Computed values

crystal; space group; case; functional; remark; result
unpassivated β-Si₃N₄ (101̄0) surface; -; etch step CH3Cl(g) → CH3 (on 1 N) + Cl (on 1 Si), with the surface's N-Si parted (CH3Cl breaking its C-Cl bond), 1.32 nm² cell; RPBE//r2SCAN+rVV10; not checked against measurements; "forward barrier from the adsorbed state 0.66 eV; energy of the transition state with respect to the infinitely separated reactants 0.11 eV; reverse activation barrier 3.45 eV"
the gas-phase oxidative addition Pt(CH3)2 + SiH2Cl2 → Pt(SiH2Cl)(CH3)2Cl; -; -; PW6B95-D3(BJ)//ωB97X-D3(BJ); the same calculation in ωB97M-V missed its lab check on activation energies; 298 K enthalpy of the transition structure for elementary step 2 of 2 on the singlet PES relative to infinitely separated reactants -55.2 kJ/mol
cyclo[CHCHCHCHCHCHCHCH] adsorbed on Cu(111); -; -; r2SCAN+rVV10//rev-vdW-DF2; the same calculation in rev-vdW-DF2 missed its lab check; "ΔE_ads (negative for stable adsorption) -2.54 eV; E_form using CH₄ gas and H₂ gas as references 9.36 eV"
gaseous MoHF5; -; name: pentafluorohydridomolybdenum; CCSD(T)//ωB97X-D3(BJ); not checked against measurements; "vertical ionization potential 12.91 eV; adiabatic ionization energy (AIE) including structural rearrangement of the cation 7.97 eV; vertical electron affinity (VEA) 3.01 eV; adiabatic electron affinity (AEA) 3.78 eV"
gas-phase reaction SiH2Cl2 → SiHCl2 + H; -; -; ωB97M-V//PBE0-D3(BJ); -; "bond dissociation enthalpy, ΔH_298 385.5 kJ/mol; Gibbs energy change on reaction at 298 K and 1 bar 348 kJ/mol; Gibbs energy change on reaction at 500 K and 1 bar 323 kJ/mol; Gibbs energy change on reaction at 700 K and 1 bar 296 kJ/mol"
polar orthorhombic (Pca21) HfO2 with Mg on 3.12% of the cation sites and compensating vacancies on 1.56% of the O sites; -; (001) film at 0% biaxial strain, one quasi-random Hf31MgO63 cell; r2SCAN+rVV10; -; "mean Born charge of magnesium 2.26 e; mean Born charge of hafnium 5.17 e; mean Born charge of oxygen -2.58 e"
ZrSiO4; I41/amd; Ge on Si's site; r2SCAN; this charge state isn't settled; Bader charge of the Ge atom in charge state -2 1.38 e
gas-phase reaction Ti(C5Me5)(OMe)3 + H2 → TiH(OMe)3 + C5Me5H; -; -; transition-state theory on ωB97M(2)//PBE0-D3(BJ); not checked against measurements; "log10 of the reaction frequency per molecule (s⁻¹) in 100 Pa of co-reactant at 200 °C -21.7; log10 of the reaction frequency per molecule (s⁻¹) in 100 Pa of co-reactant at 300 °C -17.4; log10 of the reaction frequency per molecule (s⁻¹) in 100 Pa of co-reactant at 400 °C -14.3"
loss of one H atom from adsorbed CH₂NH to the Co/Si-terminated CoSi(100) surface, leaving CH₂N* and H*; -; -; r2SCAN+rVV10//rev-vdW-DF2; "not checked against measurements; the slab's lower magnetic state isn't used"; ΔE of reaction with adsorbates at infinite separation 0.63 eV
adatom of O on the Se face of free-standing Janus 2H-MoSSe monolayer; -; -; HSE06; such sites, shapes and spins missed their lab check; "O height above the top atomic layer in charge state -1 1.58 angstrom; Bader charge of O for the defect in charge state -1 -1.02 e"
the aqueous cleavage of the Si-O bond of Si(OH)2-O in the ring Si(OH)2O(SiH2O)2 (a cluster model of strained SiO2) by HF with H3O⁺; -; 3 further explicit waters, etchant at 1 mol/L, its parts already together, associative path; r2SCAN-D4/SMD//B3LYP-D4; "this method missed its lab check; in ωB97M-V/SMD it lies below a neighboring minimum, so is no barrier from that side"; relative Gibbs energy of TS3 (Si-O scission, 25 °C, separated reactants = 0) 43.1 kJ/mol
aqueous [La(SO4)(H2O)7]⁺; -; "capped square antiprismatic, singlet, ligand bound by 2 sulfuryl O; ligand, in any protonation state: sulfate"; B3LYP-D4/C-PCM with no outer waters; -; "oxygen–hydrogen bond length for the most positive hydrogen 0.971 angstrom; zero-point energy 476.6 kJ/mol; coordination number of lanthanum 9"
amorphous SiO₂ surface bearing 4.1 OH groups per nm²; -; reaction OH* + AcOH → OAc* + H2O (AcOH = acetic acid), 1.45 nm² cell; ωB97M-V//r2SCAN+rVV10 with a CCSD(T) cluster correction; "not checked against measurements; one patch of a glass that a learned potential made; the slab has a lower form"; "reaction energy from the separated reactants to the adsorbed products -0.50 eV; ΔE, separated reactants → separated products -0.03 eV; reaction energy for desorption of the gaseous product 0.47 eV"
platinum; #225; freestanding NW (wire axis ∥ [110], D = 1.72 nm), 43 atoms per repeat; PBEsol; not checked against measurements; "energy per atom relative to the bulk crystal at 0 K 0.453 eV atom⁻¹; excess energy per unit nominal surface area at 0 K 2.08 J/m^2"
gas-phase reaction HfEt(NMe2)3 → Hf(NMe2)3 + Et; -; -; ωB97M-V//PBE0-D3(BJ); not checked against measurements; "bond dissociation enthalpy, ΔH_298 315.4 kJ/mol; Gibbs energy change on reaction at 298 K and 1 bar 261 kJ/mol; Gibbs energy change on reaction at 500 K and 1 bar 223 kJ/mol; Gibbs energy change on reaction at 700 K and 1 bar 186 kJ/mol"
amorphous phase of InGaZnO₄ (270 K/ps quench); -; "In atom (bonded to 6 O; 3.76 Å from the defect) (the lower in coupling of 2 such) at an O vacancy holding one H (charge +1; as H on metal; the missing O was bonded to 1 In and 3 Zn; nearest metals Zn at 1.9 Å, Zn at 2.3 Å, In at 2.6 Å, Zn at 2.9 Å and Ga at 3.2 Å)"; LAK on r2SCAN geometries; "such values missed their lab check, which had only other elements; a learned potential made the glass; includes a lasting rearrangement of the glass; the sign means little, as η is near 1"; ¹¹⁵In nuclear quadrupole coupling constant (C_Q) -201 MHz
a-Si₂N₂O surface (1.7 NH₂ nm⁻², 3.4 OH nm⁻², 3.4 NH nm⁻²); -; "band of the bend of NH bonded to two Si (mixed with the antisymmetric Si-N stretch of NH bonded to two Si; 4 modes per cell), 1.2 nm² cell"; PBEsol; "not checked against measurements; one small patch, and a learned potential made the glass; rough, from few k-points"; IR intensity per cell summed over both in-plane directions 1400 km/mol
the first transition state in the aqueous cleavage of the Si-N bond of Si(NHSiH3)F2-NHSiH3 (a cluster model of silicon nitride) by HF; -; "3 further explicit waters, etchant at 1 mol/L, associative path; at this point: Si-F forms and 2 H transfers"; ωB97M-V/SMD//B3LYP-D4; -; "Wiberg index of the scissile Si–N bond to the leaving group 0.81; IAO partial charge of the central Si 1.93 e; IAO charge on the leaving N -1.20 e; Wiberg bond order (WBO) of the forming silicon–fluorine bond 0.13"
CH₂CHCH(CH₂)O* + O* -> CH₂CH(O)CHCH* + OH* on Ir (111); -; -; RPBE//rev-vdW-DF2; -; activation barrier from reactants adsorbed at infinite separation 1.44 eV
substrate-free 1L-GaSe with one adsorbed Ni atom; -; -; dielectric-dependent range-separated hybrid r2SCAN; "the defect holds the carrier little better than the perfect sheet does; the same atoms are lower as another defect; such values missed their lab check"; "(-/2-) thermodynamic transition level above the valence band edge 3.82 eV; (-/2-) thermodynamic transition level below the conduction band edge -0.08 eV; (-1/-2) charge transition level relative to the vacuum level -2.97 eV"
hafnium zirconate; #7; point defect V_Hf, polar orthorhombic phase, Hf and Zr in alternate (001) planes, charge -1, spin 1/2, about C1 symmetry, nucleus: Zr with 7 O at 2.05 to 2.33 Å, 4.18 Å from the atom with the most spin; HSE06; "the state is in doubt; the isotropic part lacks core polarization"; b(⁹¹Zr) (axial hf coupling, A∥ = a + 2b) -0.17 MHz
zinc-blende SiGe; -; interstitial gold (Auᵢ) diffusion, an ordered alloy, path: the lowest for long-range travel, charge +1; r2SCAN; not checked against measurements; barrier height for migration 0.42 eV
zinc telluride; #216; substitutional N solute on the Te site at a coherent (111) twin boundary, a rotation twin, charge -1; r2SCAN; -; "Bader charge on N at the site closest to the fault plane -1.45 e; nearest-neighbour distance of N at the site closest to the fault plane 1.984 angstrom; net atomic charge of N from Bader analysis, far from the fault -1.45 e; nearest-neighbor distance of N far from the fault 1.983 angstrom"
perovskite CaTiO3; -; (001) film at +3% biaxial strain, space group Pmn21; PBEsol; not checked against measurements; "strain energy with respect to the stress-free structure 76.5 meV per formula unit; mean in-plane stress (positive for tension) 6.5 GPa"